Compound & System & Functional & Remark & Result \\
\hline
amorphous HfO2 with 6.7 F per nm² & surface F atom (bonded to Hf; accepting an H bond from O; 1.6 Å below the adsorbate-free surface's top heavy atom) beside intact adsorbed MeOH, coverage 0.84 per nm² & PBEsol ΔSCF on r2SCAN+rVV10 geometries & its lab check passed, but had no case like this; one small patch, and a learned potential made the glass; the surface is metastable, as it has a lower form; a bond of the surface opens & F 1s binding energy (referenced to the vacuum level of the adsorbate-free surface, calibrated to one measured line) 690.88 eV \\
GaN(0001), with OH on three in four of the top Ga atoms and H2O on the rest & F atom (in F6Mo; bonded to Mo; accepting an H bond from O; one of 4 alike) of reacted MoF6 (turned into F6MoO (with O from the slab, on Ga)), coverage 0.95 per nm² & PBEsol ΔSCF on r2SCAN+rVV10 geometries & its lab check passed, but had no case like this; the slab has an unscreened polarization field; the surface is metastable, as it has a lower form; the slab's own field lowers the top's lines by roughly 0.2 eV against the substrate's; other products may be lower & F 1s binding energy (referenced to the vacuum level of the adsorbate-free surface, calibrated to one measured line) 689.82 eV \\
AlN(10-10) with one NH2 on each surface Al atom and one H on each surface N atom & F atom (bonded to W; one of 6 alike) of intact adsorbed WF6, adsorbate coverage of 1.08 per nm² & PBEsol ΔSCF on r2SCAN+rVV10 geometries & its lab check passed, but had no case like this; at best metastable, as a reacted form is lower; a bond of the surface opens & F 1s binding energy (referenced to the vacuum level of the adsorbate-free surface, calibrated to one measured line) 688.37 eV \\
clean p(2×2)-reconstructed Si0.5Ge0.5(100) surface with asymmetric dimers & F atom (bonded to Ge of the surface) of reacted SF6 (split into F3S (on Ge), F (on Ge) and 2 × F (on Si)), adsorbate coverage of 0.82 per nm² & PBEsol ΔSCF on r2SCAN+rVV10 geometries & its lab check passed, but had no case like this; one random arrangement of the alloy; other products may be lower & F 1s binding energy (referenced to the vacuum level of the adsorbate-free surface, calibrated to one measured line) 688.90 eV \\
amorphous InGaZnO4 capped with amorphous Al2O3 & added F atom (bonded to 2 Al at 1.85 to 2.01 Å with an angle of 152°; 4.9 Å into the amorphous Al2O3 from the interface) at an O vacancy with added 2 F (charge 0; 2.4 Å into the amorphous Al2O3 from the interface) in a stack & PBEsol ΔSCF on HSE06 geometries & atoms' shifts narrowly missed their lab check; one small model of the interface & core-level F 1s binding energy (on a scale that puts the mean O 1s line of the amorphous Al2O3 at 531 eV, calibrated to one measured line of each element) 685.17 eV \\
Si(100)-(2×1), with one Cl on each dimer atom & F atom (bonded to Si of the surface; 1.4 Å below the adsorbate-free surface's top heavy atom) of reacted SF4 (split into F2S (with no bond to the surface) and 2 × F (on Si)), coverage 0.85 per nm² & PBEsol ΔSCF on r2SCAN+rVV10 geometries & its lab check passed, but had no case like this; other products may be lower & F 1s binding energy (referenced to the vacuum level of the adsorbate-free surface, calibrated to one measured line) 691.41 eV \\
bare C54-TiSi2(001) & F atom (bonded to Ti; one of 2 alike) of intact adsorbed TiF4, coverage 0.64 per nm² & RPBE ΔSCF on r2SCAN+rVV10 geometries & its lab check passed, but had no case like this; the thin slab distorts; the surface is metastable, as it has a lower form & F 1s binding energy (referenced to the Fermi level, calibrated to one measured line) 683.92 eV \\
amorphous SiO2 with a surface OH density of 4.1 nm⁻² & F atom (in a molecule with no bond to the surface; bonded to Si; accepting an H bond from O) of intact adsorbed SiMe3F, adsorbate coverage of 0.69 per nm² & PBEsol ΔSCF on r2SCAN+rVV10 geometries & its lab check passed, but had no case like this; one small patch, and a learned potential made the glass; the surface is metastable, as it has a lower form & F 1s binding energy (referenced to the vacuum level of the adsorbate-free surface, calibrated to one measured line) 691.60 eV \\
fluorinated wurtzite ZnO(10-10), with 11.9 F per nm² & surface F atom (bonded to 3 Zn; 1.3 Å below the adsorbate-free surface's top heavy atom) beside reacted MoF6 (split into F5MoO (with O from the slab, on Zn) and F (on Zn)), coverage 0.75 per nm² & PBEsol ΔSCF on r2SCAN+rVV10 geometries & its lab check passed, but had no case like this; the surface is metastable, as it has a lower form; other products may be lower & F 1s binding energy (referenced to the vacuum level of the adsorbate-free surface, calibrated to one measured line) 691.23 eV \\
fluorinated bixbyite In2O3(111) surface (3.4 bridging F/nm²) & F atom (in F5Mo; bonded to Mo; one of 3 alike) of reacted MoF6 (split into F5MoO (with O from the slab, on In) and F (on In)), adsorbate coverage of 0.56 per nm² & PBEsol ΔSCF on r2SCAN+rVV10 geometries & its lab check passed, but had no case like this; other products may be lower; less sure, as electrons probably drifted into a level that the hole pulls down & F 1s binding energy (referenced to the vacuum level of the adsorbate-free surface, calibrated to one measured line) 691.13 eV \\